Simulation summary

formula; space group; system; method; remark; result
ferroelectric Pca2_1 ZrO₂(001) film sandwiched between N-terminated ZrN(111) electrodes under short-circuit conditions; -; 8 cation planes thick, rock-salt ZrN strained to fit the film, single domain, polarization counted from cubic fluorite; TASK on r2SCAN+rVV10 geometries; "the same calculation in r2SCAN+rVV10 missed its lab check; the electrode is strained by up to 6.2%; an electrode reconstructed; an interface reacted; includes any change in the interface's bonding"; change in electron barrier height on polarisation reversal (pointing away from the electrode minus towards it) 0.76 eV
amorphous In-Zn oxide (In:Zn = 1:2); -; Zn atom (bonded to 4 O at 1.92 to 2.05 Å), defect-free, quenched sample 6; r2SCAN with semicore states; "such values missed their lab check; a learned potential made the glass; the sign means little, as η is near 1"; nuclear quadrupole coupling constant C_Q of ⁶⁷Zn -17.3 MHz
gas-phase dissociative ionization e⁻ + S(NHMe)(NEtMe) → S(NHMe)⁺ + NEtMe + 2 e⁻; -; -; PBE0-D3(BJ)//ωB97X-D3(BJ); not checked against measurements; minimum energy thermochemically required for the reaction at 0 K 10.27 eV
rutile tin dioxide; P4₂/mnm, no. 136; nearest-neighbor N_O–Ga_Sn pair, charge -1, spin 1/2, about C2v symmetry, nucleus: Sn with 6 O at 2.04 to 2.07 Å, 4.76 Å from the atom with the most spin; HSE06; the isotropic part lacks core polarization; "isotropic ¹¹⁹Sn hyperfine coupling constant A_iso 28.4 MHz; ¹¹⁹Sn dipolar hyperfine coupling T (A∥ = a_iso + 2T) 0.72 MHz"
amorphous InZnO_x (In/Zn = 1/1); -; "O atom (bonded to 1 In and 3 Zn; 3.15 Å from the defect) at an O vacancy (charge 0; the missing O was bonded to 1 In and 3 Zn; nearest metals In at 1.9 Å, Zn at 2.0 Å, Zn at 2.3 Å, Zn at 2.4 Å and In at 2.9 Å)"; LAK on r2SCAN geometries; "such values missed their lab check; a learned potential made the glass; it may ionize in a larger cell"; oxygen-17 quadrupolar coupling C_Q -1.51 MHz
breakup of surface-bound SiFCH₃ into surface-bound SiCH₃ and F fragments on (021)-oriented, Si-terminated C49 TiSi₂ (crystal axes chosen so that a < c < b); -; -; optB88-vdW//rev-vdW-DF2; the same calculation in rev-vdW-DF2 missed its lab check; reaction barrier measured from the adsorbed reactant 0.61 eV
Mo diffusion along the Σ7 (21-30)[0001] symmetric tilt grain boundary in hcp Ru; -; -; RPBE; the same calculation in r2SCAN missed its lab check; segregation energy relative to the most stable site in bulk Ru (negative = favourable) -0.36 eV
Pt5 cluster adsorbed on clean RuAl(110); -; unreacted on the surface; r2SCAN+rVV10; "this method missed its lab check; a larger cell may hold a lower, longer shape; the slab's magnetism may be an artefact"; energy of the non-flat (heaped or upright) geometry referenced to the flat-lying geometry 1.48 eV
4H-silicon carbide; -; complex formed by a vanadium-for-silicon substitution and silicon on the carbon site, 4H polytype, charge +2, spin 1/2, on the hexagonal site of C and the hexagonal site of Si, about Cs symmetry, nucleus: Si with 4 C at 1.86 to 1.93 Å and 1 V at 2.64 Å, 2.64 Å from the atom with the most spin; HSE06; -; "net spin within the atom's Voronoi cell 0.013 electrons; integrated s spin density inside the atomic PAW sphere 0.001 electrons; p-orbital spin population in the atom's PAW sphere -0.003 electrons; integrated d spin density inside the atomic PAW sphere 0.006 electrons"
(101)-oriented α-cristobalite SiO₂ with a single-silanol surface concentration of 4.9 × 10¹⁴ cm⁻²; -; "surface O atom (bonded to Si, and to Zr of the adsorbate; 0.4 Å below the adsorbate-free surface's top heavy atom) beside the adsorbed product of the step O-Zr(NEtMe)3* + O3 → O-Zr(NEtMe)2(NMeCHMe-OOOH)* (earlier: Zr(NEtMe)4 binds at O-H and loses NEtMe as HNEtMe), at a coverage of 0.61/nm²"; r2SCAN+rVV10; the product may have lower forms; "length of the O–Si bond 1.59 Å; bond length between surface O and adsorbate Zr 2.03 Å"
dimerized Si₀.₅Ge₀.₅(100)-(2×1) with all dimer atoms singly capped by hydrogen; -; etch step H2O2(g) → H2O (near the surface, with no covalent bond to it) + O (on a further Ge and a further Si), with the surface's Ge-Si parted (the first reaction of H2O2 near the Si-Ge dimer bond of (*GeH)(*Si)2SiH), near the site: one Ge that starts bonded to H at 1.54, Si at 2.40, Si at 2.46 and Ge at 2.44 Å, 1.22 nm² cell; HSE06-D3(BJ)//r2SCAN+rVV10; "its k-points omit Γ, so the gap may be too wide; one random arrangement of the alloy"; "calculated HOMO–LUMO gap of the thin slab before the step, including surface states 2.07 eV; energy of the highest occupied state of the initial slab, referenced to vacuum -5.24 eV; lowest unoccupied level of the slab relative to the vacuum level before reaction -3.17 eV; calculated band gap of the thin slab at the transition state, including surface states 1.48 eV; calculated band gap of the thin slab with adsorbed products, including surface states 2.07 eV"
initially adsorbate-free W(110) slab with F added at an areal density of 3.5 nm⁻²; -; recoil ejection of WF from the surface, kick along the outward normal to the group WF as a whole with ligands that it shared with its neighbours, which has 10 W-W and 1 F-W bonds to the surface and whose W lies 1.57 Å below the highest atom, 0.85 nm² cell at 0 K; PBEsol on r2SCAN geometries; the same calculation in r2SCAN missed its lab check on differences between elements' cohesive energies; energy required to fully detach neutral WF without re-optimisation of either fragment 11.67 eV
tetragonal TiAl₃ (titanium trialuminide); I4/mmm, no. 139; V_Ti–Br complex, 3 Ti and 9 Al around Br, one Al hop giving V_Al + Al_Ti, vacancy E_f included, Br uptake from HBr with H₂ evolution, removed Ti relative to its elemental phase; r2SCAN+rVV10 on rescaled r2SCAN geometries; not checked against measurements; "dissolution energy neglecting zero-point vibrations 4.17 eV; E_sol incl. r2SCAN ZPE 4.17 eV"
aqueous HF-assisted peracetic acid oxidation of the Si-Si bond of Si(SiH₃)₂F-SiH₃, a cluster model for silicon; -; +3 explicit H2O, [preassociated etchant] = 1 M, stepwise oxidation; ωB97M-V/SMD//B3LYP-D4; "this method missed its lab check; the change with temperature is unreliable"; "effective activation Gibbs energy at 80 °C (maximum rise above the lowest preceding minimum, reactants included) 94.4 kJ mol⁻¹; log10(k_Eyring/s⁻¹) per bond at 80 °C with 1 mol/L pre-associated etchant -1.1"
interstitial H in amorphous In-W oxide (In:W = 5:1); -; 165-atom sample no. 5; r²SCAN; "a learned potential made the glass; not checked against measurements; the RPA puts such levels lower in energy"; "Ec − E(+1/-1) between the ground-state sites of the two charge states (q = -1: hydride only) -0.70 eV; CTL (+1/-1) depth from the CBM, most stable site at each charge -0.49 eV"
clean (1̄11) surface of monoclinic HfO₂; -; ordered monolayer of the carboxylic acid C7H5F9O2 (R-COOH → RCOO* + H*, R = 1H,1H,2H,2H-perfluorohexyl, H* on a surface anion), 2.29 × 10¹⁴ molecules/cm², 1 per cell; rev-vdW-DF2; "this kind of calculation missed its lab check; such changes were mostly too negative"; vacuum level shift ΔE_vac on coating, excluding band bending -0.39 eV
cubic Fe (iron); Im3̄m, no. 229; under [110] uniaxial tensile stress; PBEsol; past the first instability in PBEsol; "ε_trans (⊥ load, ⊥ [001]) at ε_axial = +30% 1.5 %; ε_trans (⊥ load, ⊥ [001]) at ε_axial = +32.5% 1.7 %; ε_trans (⊥ load, ⊥ [001]) at ε_axial = +35% 1.8 %; ε_trans (⊥ load, ⊥ [001]) at ε_axial = +37.5% 2.0 %; ε_trans (⊥ load, ⊥ [001]) at ε_axial = +40% 2.1 %"
an extra Ta atom in amorphous Ta36Si14N50; -; relaxed from the largest voids, mean over sites; PBEsol on r2SCAN geometries; "the same calculation in r2SCAN missed its lab check; a learned potential made the glass; an estimate, as the glass settled further at some sites; the glass settled further at some sites; other atoms move most in some hops; single hops understate the barrier to diffusion"; solution energy at the transition state of the lowest-barrier hop (bulk Ta reference) 1.35 eV
Cl-Si(100)(2×1) with one Si-Cl bond on each dimer atom; -; one impact of a neutral 50 eV Xe atom, incident along the surface normal, on a trajectory passing 1.91 Å from the Si atom 1.2 Å below the top and 0.14 Å from the Si atom 2.5 Å below the top, substrate at 0 K, at the moment of maximum force on the projectile; r2SCAN+rVV10 on r2SCAN geometries; "not checked against measurements; one trajectory, not a mean"; potential energy with respect to the substrate at rest and the projectile at infinite separation 15.62 eV
hexagonal VSi₂ (vanadium disilicide); P6₂22, no. 180; helium trapped by the vanadium vacancy; r²SCAN; not checked against measurements; "log10 of the vacancy concentration per host atom required to trap 50% of the He at 100 °C -50.9; log10 of the vacancy concentration per host atom required to trap 50% of the He at 400 °C -28.1; log10 of the vacancy concentration per host atom required to trap 50% of the He at 800 °C -17.5"
perovskite BaZrO₃:Sc,Ta (1 Sc_Zr + 1 Ta_Zr per 8 f.u.); -; lowest-energy arrangement among those sampled, no residual stress, space group P2/m, pseudocubic axes a ≤ b ≤ c, single domain, 0 K, constant-strain conditions; LDA; "the same calculation in r2SCAN+rVV10 missed its lab check; its symmetry isn't settled"; "mean static relative permittivity 52.2; static dielectric constant along a 54.6; b-axis static k value 51.3; static εr along c 50.6"
zinc-blende ZnSe; F4̄3m, no. 216; nearest-neighbor Vac_Zn–N_Se pair, charge -2, C3v symmetry, local vibrational mode: the highest of 2, 2-fold degenerate; PBEsol at r2SCAN's lattice; -; harmonic frequency calculated in the 64-atom host supercell with one k-point 566 1/cm
perovskite CaTiO3 with 1 In for Ti and 1 Ta for Ti in 8 formula units; -; lowest arrangement found, stress-free, space group P1, pseudocubic axes a ≤ b ≤ c, single domain at 0 K and fixed strain; r2SCAN+rVV10 with PBEsol's Born charges and ε∞; "this method missed its lab check; the cell is polar, so this may be a frozen ferroelectric's response; r2SCAN+rVV10 overestimates undoped CaTiO3's permittivity"; "ΔD/(ε0 ΔE) along a between E = ±1 MV/cm 134; field-induced polarization along a at 1 MV/cm (stiffer sense) 8.95 μC cm⁻²; stored energy density at 1 MV/cm along a (stiffer field polarity) 3.97 J/cm³; electric-field-induced polarisation at 1 MV/cm along the softer of the ±a directions 14.52 μC cm⁻²; capacitive energy density at an a-axis electric field of 1 MV/cm with the softer polarity 5.58 J/cm³"
bixbyite indium oxide; -; nearest-neighbor Si_In–Ge_In pair, charge +2, C1 symmetry, local vibrational mode: the 3rd highest of 5 found about its light atoms; r²SCAN; -; "fraction of the mode's kinetic energy localized on the defect's Si atom 0.46; fraction of the mode's kinetic energy on an O atom 1.70 Å from the defect's Si (larger fraction of 2 such atoms) 0.26; KE(O)/KE(mode) for O at 1.70 Å from defect Si (lower ratio of 2 such atoms) 0.13; mode kinetic energy fraction on O at 1.69 Å from the defect's Si 0.03; fraction of the mode's kinetic energy on a nearby O atom 0.02; angle between ⟨110⟩ and the displacement of the defect Si atom 14 degrees"
interstitial B at the coincidence interface of IrAl(110) with Ta-terminated WC-type TaN(0001); -; one solute atom per 1.14 nm², matched at 9:16 surface cells, rotated by 5.9°, TaN strained by -0.4% and -4.2%; r²SCAN; "not checked against measurements; an idealized interface, with no sites tried inside the TaN"; E_seg,min (bulk interstitial reference in IrAl, negative = bound) -4.22 eV
Co(iPr-dad)2 adsorbed on Si-terminated CoSi2(111) precovered with 2.0 N(CH3)2 per nm²; -; 1.49 nm² cell, iPr-dad: 1,4-diisopropyl-1,4-diazabutadiene; optB88-vdW//rev-vdW-DF2; the same calculation in rev-vdW-DF2 missed its lab check on clean surfaces; "adsorption energy, with more negative values meaning stronger binding -1.50 eV; coverage-induced change in adsorption energy from the clean surface (positive if weaker) 0.21 eV"
α-Al2O3; R-3c; Ga on Al's site next to interstitial H, net spin 1 μB at charge -2 and 0 μB at charge -3, in a metastable form at charge -2; DD-r2SCAN; "it has rearranged away from the named sites; the pair isn't bound at some charges; such barriers missed their lab check, and real ones can be far lower"; "Eb,n (classical, CC diagram, q = -2 before capture) 0.01 eV; nonradiative electron capture barrier in the Marcus approximation, charge state -2 before capture 0.01 eV"
elementary step Ni(PF₃)₂* → Ni(PF₃)* + PF₃* on Ni-terminated δ-phase Ni₂Si(100) (b < a < c setting); -; -; rev-vdW-DF2; "this method missed its lab check; no saddle, as the path falls straight to the products; the top lies below the separated reactants or products"; maximum energy along the proposed reaction path, relative to the adsorbed reactant -0.08 eV
gaseous CoCp(CO)(py); -; name: carbonyl(cyclopentadienyl)(pyridine)cobalt; PBE0-D3(BJ)//ωB97X-D3(BJ); "not checked against measurements; a ground state's spin is unsure"; "VIE 6.08 eV; adiabatic IP 5.55 eV; electron affinity at the fixed neutral geometry 0.31 eV; adiabatic electron affinity (EA_a) 0.70 eV"
aqueous reaction of water with the SiGe model cluster GeH₂F-SiH₃ that breaks the Ge–Si bond; -; neat H₂O, direct path not via an adduct, 3 added explicit H₂O; ωB97M-V/C-PCM//B3LYP-D4; "this method missed its lab check; ωB97M-V's barriers for Ge and SiGe are far above those from measured etch rates"; "effective activation Gibbs energy at 25 °C (maximum rise above the lowest preceding minimum, reactants included) 178.7 kJ mol⁻¹; base-10 logarithm of the per-bond Eyring rate (s⁻¹) in neat water at 25 °C -18.5"
clean Au(111); -; ordered monolayer of the phosphonic acid C6H6F9O3P (R-PO(OH)2 → RPO3H* + ½ H2, R = 1H,1H,2H,2H-perfluorohexyl), 2.29 × 10¹⁴ molecules/cm², 1 per cell; optB88-vdW on rev-vdW-DF2 geometries; "not checked against measurements; noisy by about 0.05 eV; without the herringbone reconstruction"; surface work function prior to functionalisation 5.50 eV
*CHCCHCHO → *CHCHCCH + *O over Rh(100); -; -; harmonic transition-state theory on optB88-vdW//rev-vdW-DF2; the same calculation in rev-vdW-DF2 missed its lab check on barriers; "log10(kf/s⁻¹) at 200 °C 2.2; log10(kf/s⁻¹) at 300 °C 4.1; log10(kf/s⁻¹) at 400 °C 5.5; log10 of the reverse rate constant in s⁻¹ at 300 °C, per site at unit coverages 2.4"